We ran PBEsol on NaCu3HfSe4 (space group P-43m) and found that its atomic volume is 22.9 Å³ per atom.
When Ta2W2MoN5 (space group C2) (at 6 GPa) is calculated with PBEsol, the DOS within ~0.2 eV of E_F is 0.397 states/eV per atom.
When AuCuBr2 (space group P3m1) is calculated with PBE+SOC (remark: doubtful: it includes the strain energy of another functional's geometry), the heat of formation is -0.10 eV/atom.
When PdAl2 (space group Fm-3m) is calculated with PBE, the bulk modulus K is 110 GPa.